Calculated properties

We ran r²SCAN on the (112) symmetric tilt grain boundary about the [1-10] axis in θ-CuAl2, with Mg replacing Cu (segregant areal density 1.21 nm^-2) (remark: not checked against measurements; may include another fault beside the boundary; a lower structure may exist) and found that its segregation energy from the same sort of site in bulk CuAl2 (negative if bound) at the most stable site is -1.01 eV. When F occupying the oxygen site in underdense a-InGaZnO4 (ρ = 5.24 g cm⁻³) (4-fold O site, pre-defect distances 1.86/1.90 Å to Ga and 2.03/2.27 Å to Zn) is calculated with HSE06 (relaxed in HSE06) (remark: a learned potential made the glass; not checked against measurements; one site in one model; includes a lasting rearrangement of the glass), the Fermi level, counted upwards from the conduction band minimum, at which the ion takes two electrons and parts into a neutral O vacancy and a distant ion (charge +1) is 0.52 eV. When an Y-for-Mo substitution in Mo2N (I4_1/amd, no. 141) is calculated with r²SCAN (remark: not checked against measurements; the host's order may not be its lowest; the perfect host can distort, which makes this less sure; the ideal crystal is unstable in this method; may not be converged with the cell's size), the solution energy of Y relative to bulk Y and bulk Mo is -1.28 eV. We ran ωB97M-V/SMD//B3LYP-D4 on the reaction of the F⁻ anion with SiH2(GeH3)–OH (model compound for SiGe) that cleaves the Si–O linkage in water (3 added explicit waters, c(etchant) = 1 mol/L, along the associative path) (remark: this method missed its lab check; the change with temperature is unreliable; rough, as its top isn't a saddle) and found that its Gibbs energy of activation at 80 °C taken as the largest increase from the reactants or any preceding minimum is 92.6 kJ mol⁻¹ and its log10 of the per-bond transition state theory rate in s⁻¹ at 80 °C in 1 M etchant is -0.8. When gaseous SiH2(OSiH3) (name: dihydrido(siloxo)silicon) is calculated with G0W0@ωB97X-D3(BJ)//ωB97X-D3(BJ) (remark: not checked against measurements), the binding energy of occupied level 13, counted from the highest, with levels of like energy grouped is 31.1 eV. We ran transition-state theory on r2SCAN+rVV10 on a single Hf adatom at an A step (with a square microfacet) of Ag(111) (remark: this method missed its lab check on barriers; the adatom is metastable, as it's lower once it enters or rearranges the surface) and found that its terrace diffusion hop rate per path at 25 °C is 5.6e+10 s⁻¹. When the reaction Co(tmeda)Cl2* → Co(CH3N(CH3)CH2CHN(CH3)CH3)Cl2* + H* on Si-terminated CoSi2(111) precovered with 8.1 Cl per nm² (1.49 nm² cell, tmeda: tetramethylethylenediamine) is calculated with optB88-vdW//rev-vdW-DF2 (remark: the same calculation in rev-vdW-DF2 missed its lab check on clean surfaces' barriers; the barrier may be far too high, as the path may not begin at the reactant's lowest pose; the surface itself rearranges), the apparent activation energy relative to the gas-phase reactant is 1.19 eV. When an Os-for-Si substitution in 4H-SiC (P6_3mc, no. 186) (4H polytype, charge +1, spin 1/2, on the quasi-cubic site of Si, about Cs symmetry, nucleus: Si with 4 C at 1.87 to 1.91 Å, 3.11 Å from the atom with the most spin, mean of 4 alike) is calculated with DD-PBE0 on HSE06 geometries, the Voronoi spin population of the atom is 0.018 electrons. We ran r2SCAN on HSE06 geometries on a Fe-for-Si substitution in zinc-blende SiGe (an ordered alloy, charge 0, spin 2, about C3v symmetry, nucleus: Fe with 4 Ge at 2.42 to 2.47 Å, part of the defect and with the most spin) (remark: transition-metal guests' couplings missed their lab check; a mean over unlike nuclei or directions; the orbital term is left out, and may be large) and found that its isotropic ⁵⁷Fe hyperfine coupling constant A_iso is -0.47 MHz and its ⁵⁷Fe dipolar hyperfine parameter A_dip (A∥ = A_iso + 2A_dip) is -0.97 MHz. We ran HSE on a Ta–Sn defect pair (Ta_{Hf}–Sn_{Hf}) in monoclinic HfO2 (P2_1/c, no. 14) (total magnetic moment 1 μB for q = 0 and 0 μB for q = -1) (remark: one charge is never the lowest (negative U)) and found that its mass-weighted atomic displacement between the relaxed 0 and -1 charge states is 1.93 amu^½ Å and its largest atom displacement on changing charge state, 0/-1 is 0.17 angstrom. When the band of the rock of SH2 bonded to Zn (the lower in wavenumber of 2 such; 2 modes per cell) at the reacting site after the step S-H* + MoO2Cl2 → S-MoO2Cl* + HCl on one-third dissociated H2S monolayer on zinc-blende ZnS(110) (one molecule per surface Zn, fragments SH and H) (slab model with a cell area of 1.2 nm²) is calculated with GGA-PBEsol (remark: not checked against measurements; the product may have lower forms; rough, from few k-points), the infrared band strength per cell, summed over the two in-plane axes is 25 km/mol. We ran r2SCAN+rVV10 with HSE06 band edges on a Fe-for-Bi substitution in alpha-Bi2Te3 (under the most favourable growth conditions for the dopant, Δμ_Fe = -0.1 eV and Δμ_Bi = -0.52 eV relative to the elemental phases) (remark: the defect may not keep this charge in a larger cell; not checked against measurements) and found that its formation energy at the VBM for charge state +3 is 1.40 eV and its formation energy at the VBM for charge state +2 is 1.20 eV. When GaP (space group F-43m) doped with 3.9×10²⁰ cm⁻³ Sn occupying 1.56% of the Ga sublattice (neutral dopants on a regular lattice, r2SCAN cell of the dopant-free crystal, SOC off) is calculated with LAK on r2SCAN geometries (remark: not checked against measurements), the band velocity at EF normalised to the undoped value after correction for band folding by the dopant array is 0.95, the spectral weight retained by the unfolded band at EF is 87 %, the Sn contribution to the band at the Fermi level is 7.4 % and the replaced-atom character of the undoped band at the Fermi surface is 1.0 %. We ran r2SCAN+rVV10 on polar orthorhombic (Pca21) HfO2 with In on 6.25% of the cation sites and compensating vacancies on 1.56% of the O sites ((111) film at +2% biaxial strain, one quasi-random Hf30In2O63 cell, uniform polarization reversal with oxygen crossing the cation planes, through Pbcm) (remark: not checked against measurements) and found that its polarization reversal barrier is 199.4 meV per formula unit, its energy of the switched state referenced to the as-built state, dopants staying on the same sites is 13.2 meV per formula unit, its spontaneous polarization Ps (half the switched charge along c) is 71.3 μC/cm² and its spontaneous polarization Ps perpendicular to the film plane is 40.6 μC/cm². When a Pt-for-C substitution in AlTa2C (P6_3/mmc, no. 194) is calculated with optB86b-vdW on r2SCAN geometries (remark: not checked against measurements), the solution energy of Pt relative to bulk Pt and diamond is 6.72 eV. We ran PW6B95-D3(BJ)//ωB97X-D3(BJ) on gas-phase ligand exchange between InF3 and SiCl4 to form InClF2 and SiCl3F (remark: not checked against measurements) and found that its enthalpy of reaction at 298 K is -113.1 kJ mol⁻¹. When the band of the bend of GeH bonded to three Si (2 modes per cell) at the reacting site after the step Cl* + H* → HCl(g) (with one atom from each of two neighbouring top atoms that aren't dimerised (SiH-Cl and GeH-H); each site atom also has an outer H) on otherwise H-terminated Si(001)-2×1 (slab model with a cell area of 2.4 nm²) is calculated with r2SCAN+rVV10 (remark: not checked against measurements; the product may have lower forms), the absolute IR intensity A per cell (E-field perpendicular to the surface) is 0.3 km/mol. We ran HSE on a Cr-for-B substitution in cubic BN (charge -2, spin 5/2, about Td symmetry, nucleus: B with 4 N at 1.48 to 1.59 Å, 2.58 Å from the atom with the most spin, mean of 12 alike) and found that its ¹¹B quadrupolar coupling constant CQ is -0.82 MHz, its EFG asymmetry parameter η is 0.20, its Voronoi spin population of the atom is 0.039 electrons, its s contribution to the site's PAW-sphere spin magnetisation is 0.002 electrons and its PAW-sphere p spin population of the atom is 0.007 electrons. When antipolar orthorhombic (Pbca) HfO2 with Y on 12.5% of the cation sites, Ti on 6.25% of the cation sites and compensating vacancies on 3.12% of the O sites (stress-free, one quasi-random Hf26Y4Ti2O62 cell) is calculated with r2SCAN+rVV10, the Y effective coordination number is 6.5, the average bond length of Y is 2.260 angstrom, the Hf effective coordination number is 6.6, the average bond length of Hf is 2.128 angstrom, the Ti effective coordination number is 5.3 and the average bond length of Ti is 1.940 angstrom. When CH2 adsorbed on Al/Sc-terminated Al3Sc(111) precovered with 8.6 CH3 per nm² (1.16 nm² cell) is calculated with optB88-vdW//rev-vdW-DF2 (remark: the same calculation in rev-vdW-DF2 missed its lab check on clean surfaces), the formation energy with CH4(g) and H2(g) as reference states is 1.14 eV and the shift in adsorption energy vs. the clean surface (positive if weaker) is 0.78 eV. When the reaction of the F⁻ anion with Zr(OH)3–OZr(OH)3 (model compound for ZrO2) that cleaves the Zr–O linkage in water (no added explicit waters, c(etchant) = 1 mol dm⁻³, path starting with coordination of the new group to the metal) is calculated with ωB97M-V/C-PCM//B3LYP-D4 (remark: this method missed its lab check; the change with temperature is unreliable; the metal has fewer neighbors than in many solids, so may react far more easily than its film; the metal may hold too few waters; with so few waters the barrier may be far off; ωB97M-V's barriers on metals are below measured ones; forms with a further bridge, which can be much lower, were left out), the log10 of the per-bond transition state theory rate in s⁻¹ at 80 °C in 1 M etchant is -5.5. When NaCl (Fm-3m) (in tension along [100], other stresses relaxed) is calculated with r²SCAN, the ε_trans along [010] at ε_axial = +1% is -0.2 %, the ε_trans along [010] at ε_axial = +2.5% is -0.4 %, the ε_trans along [010] at ε_axial = +5% is -0.7 %, the ε_trans along [010] at ε_axial = +7.5% is -1.0 %, the ε_trans along [010] at ε_axial = +8.1% is -1.1 % and the ε_trans along [010] at ε_axial = +8.8% is -1.1 %. When Ga on B's site in cubic BAs (F-43m) (neutral) is calculated with HSE06 (partly with r2SCAN force constants) + T-matrix (remark: not checked against measurements), the lowest resonant phonon-scattering frequency, sharp or broad, from the scattering phase shifts is 3.8 THz. When Zn on Hf's site near the interface of amorphous HfO2 on amorphous InGa3Zn2O8 (1.0 Å into the amorphous HfO2 from interface 1, at a site bonded to 5 O) is calculated with r²SCAN (remark: one site in one model; a metastable level in HSE06; the glass itself may hold the carrier; not converged with the cell's size; the same calculation in HSE06 missed its lab check), the (-1/-2) charge transition level above the a-InGa3Zn2O8 VBM is 0.70 eV. We ran RPBE//r2SCAN+rVV10 on the reaction O-AlMeCl* + O3 → O-AlCl(OOOMe)* (oxidant's insertion; following O-H* + AlMe2Cl → O-AlMeCl* + CH4; the grafted Al is bonded to one O and one OH of the surface) on hydroxylated α-cristobalite SiO2(101) with 4.9 single silanols per nm² (1.63 nm² simulation cell) (remark: not checked against measurements) and found that its energy of adsorption before reaction, with negative values for bound states is 0.13 eV and its product energy referenced to the separated reactants is -2.54 eV. We ran LAK on r2SCAN geometries on an O atom (bonded to 3 In at 2.04 to 2.17 Å) in amorphous In-Zn oxide (In:Zn = 2:1) (defect-free, quenched sample 7) (remark: such values missed their lab check; a learned potential made the glass) and found that its oxygen-17 quadrupolar coupling C_Q is 2.47 MHz. When the etch step (*N)SiF3 + HF(g) + H2O(g) → *NH + H2O(g) + SiF4(g) (HF breaking the last Si-N back bond, with H2O as the proton's relay; once the site has reacted with 2 HF) on F/NH-terminated a-Si3N4 (4.3 F/nm², 4.3 NH/nm²) (initial d(Si-F) = 1.57, 1.57, 1.58 Å and d(Si-N) = 1.68 Å at the reacting Si, 1.68 Å bond broken, cell area 1.16 nm²) is calculated with r2SCAN+rVV10 (remark: not checked against measurements; one patch of a glass that a learned potential made; one site of one small amorphous model; the reference surface relaxed to a lower form; the surface is metastable, as it has a lower form), the coadsorption energy E_coads of both reactant molecules (negative = bound) is -1.20 eV. When a Ti-for-La substitution in A-type La2O3 (net charge -1 e) is calculated with r²SCAN (remark: the ground state's spin is unsure), the mean Bader charge on 2 La atoms at 3.9 Å from the defect centre is 2.10 e, the Bader charge of one O atom 3.9 Å from the defect center is -1.37 e, the Bader charge of one La atom 4.6 Å from the defect center is 2.08 e and the Bader charge of one La atom 4.7 Å from the defect center is 2.08 e. We ran ωB97M-V with measured sublimation enthalpies on the reaction Ir(hfac)(CO)2(g) + 1/2 SiH4(g) → Ir(s) + 1/2 SiH3OC(CF3)(CHC(CF3)(O))(g) + 1/2 Hhfac(g) + 2 CO(g) (Hhfac: hexafluoroacetylacetone (enol), hfac: hexafluoroacetylacetonate) (remark: this method missed its lab check) and found that its ΔrH(298 K) is 0.26 eV. When an O atom (bonded to 4 In and 1 Zn; 3.19 Å from the defect) at an O vacancy holding one H (charge +1; as H on metal; the missing O was bonded to 4 In; nearest metals In at 2.1 Å, In at 2.2 Å, In at 2.3 Å, In at 2.8 Å and In at 3.8 Å) in amorphous oxide with a metal composition of In:Ga:Zn = 4:1:1 is calculated with HSE06 on r2SCAN geometries (remark: such values missed their lab check; a learned potential made the glass; the sign means little, as η is near 1), the oxygen-17 quadrupolar coupling C_Q is -1.02 MHz. We ran r²SCAN on brittle cleavage along a (100) sheet of Ti solutes occupying Cu lattice sites in Cu (Fm-3m, no. 225) (Γ_Ti = 3.92 nm⁻² (1 per 4 primitive 2D cells), cell charge q = 0, cut between atomic planes spaced by 1.79 Å, post-cleavage state with Ti on the geometry-optimized surface) and found that its Bader charge on Ti is 1.20 e, its minimum Ti-Cu distance is 2.558 angstrom, its height h_Ti above the highest host surface atom is 0.30 angstrom and its local magnetic moment on Ti is 1.17 μ_B. When a H–F defect pair (H_{i}–F_{O}) in wurtzite BeO (charge -2, Cs symmetry, local vibrational mode: the 2nd highest of 3) is calculated with RPBE at r2SCAN's lattice, the harmonic wavenumber for a supercell of 104 lattice sites with single-k-point sampling is 1902 cm-1.